DFT results

| Formula | Symmetry | Method | Volume [Å³/atom] |
|---|---|---|---|
| monoclinic ClF | P2_1/c, #14 | r²SCAN+rVV10 | 17.7 |